Simulation summary

crystal	space group	system	functional	result
Pt₆GeSi₂	P-6, #174	-	GGA-PBEsol	E_f -0.58 eV/atom
ZrCd₂	I4/mmm, #139	(001) biaxial strain, ε = +3%	GGA-PBEsol	average volume per atom 20.9 A^3/atom
PbNb₂O₆	R3, #146	(0001) biaxial strain, ε = +1%	r²SCAN	computed lowest direct bandgap 2.973 eV
MoHfS₄	-	nanosheet	r²SCAN	WF 6.34 eV
NbW₃S₈	Cm, #8	-3% uniaxial strain parallel to [010]	GFN1-xTB (tight binding)	average volume per atom 16.3 A^3/atom
ordered Cd₀.₅Zn₀.₅Se	P3m1, #156	-	PET-OMat-S (machine-learned potential)	average volume per atom 26.7 A^3/atom
GaAl₂N₃	P3m1, #156	P3m1 ordering, 33% unlike pairs	LDA	E_f -1.43 eV/atom
NbP	I41md	-	PET-MAD-S 1.6 (machine-learned potential)	minimum optical phonon frequency ω_min at the Γ point (imaginary modes negative) 177.3 cm⁻¹